Computed values

Rb2ZrClI4Br [I4mm, no. 107] was studied in B3PW91, where its volume equals 43.4 Å³ per atom. CdZn3O4 [P-43m, no. 215] was studied in GGA-PBEsol, where its lowest optical phonon at the zone centre (negative if imaginary) equals 94.39 cm⁻¹, its mean lattice thermal conductivity at 300 K equals 16.69 W/(m K) and its mean lattice thermal conductivity at 300 K with a single isotope of each element equals 17.87 W/(m K). Within r2SCAN meta-GGA, VWO5 [Amm2, no. 38] is found to have a net magnetic moment of 0.13 μB per atom. Within r2SCAN+D3(BJ)-ATM, KCaAt3 [P63/mmc, no. 194] is found to have a formation energy of -1.73 eV per atom.